Calculated properties

the reaction MoOBr3* → MoBr3* + O* on Mo(321); optB88-vdW//rev-vdW-DF2 (remark: this method puts whole depositions too far uphill); reaction energy (each species adsorbed separately) 0.51 eV